r²SCAN gives CrPdP (P-62m) (remark: metallic, and in good metals electrons carry most of the heat) a ratio of bulk modulus to shear modulus of 2.71, a vl of 5.53 km/s, a shear-wave speed cs of 2.75 km/s, a mean acoustic wave velocity of 3.08 km/s, a Debye temperature (ΘD) of 379 K and a minimum lattice thermal conductivity of 1.0 W m-1 K-1.
r²SCAN gives KScSiS4 (P21, monoclinic) a V/N of 23.3 Å3/atom.
r²SCAN predicts that Zr6GeTe2 (P-62m, hexagonal) has a ρλ along the worst axis of 31.4 ×10⁻¹⁶ Ω m² and a degree of transport spin polarisation of -6 %.
r²SCAN gives LaBiO2S (P21/m, monoclinic) a number of 6p electrons per bismuth atom in filled states of 1.5, an occupied Bi 6p band centre relative to the VBM of -3.70 eV, a number of 2p electrons per oxygen atom in filled states of 4.9, an occupied O 2p band centre relative to the VBM of -2.93 eV, a number of 3p electrons per sulfur atom in filled states of 4.8 and an occupied S 3p band centre relative to the VBM of -0.90 eV.
r²SCAN gives Ba2Pd3PtSn4 (P-4m2, tetragonal) a Ba 5d partial density of states at the Fermi level per eV per Ba atom of 0.52, a Pd 4d partial density of states at the Fermi level per eV per Pd atom of 0.26, a Pt 5d partial density of states at the Fermi level per eV per Pt atom of 0.36, a Sn 5s partial density of states at the Fermi level per eV per Sn atom of 0.054 and a Sn 5p partial density of states at the Fermi level per eV per Sn atom of 0.61.
r²SCAN+U gives RbCa2PuCl8 (P2/m, monoclinic) a formation energy relative to the convex hull of 62 meV per atom and a ρ of 3.08 g/cc.
r²SCAN+rVV10 predicts that C9H12ClN3O4 (P-1, triclinic) has an average Bader volume of C of 8.7 Å3, an average Bader volume of H of 4.2 Å3, an average Bader volume of O of 16.1 Å3, an average Bader volume of N of 11.0 Å3 and an average Bader volume of Cl of 33.2 Å3.
r²SCAN+rVV10 predicts that K2TlScCl6 (R3, rhombohedral) has a formation energy relative to the convex hull of 49 meV per atom, an E_coh of 3.80 eV/atom, a ρ of 2.94 g/cc and a heat of formation with spin-orbit effects included of -2.151 eV/atom.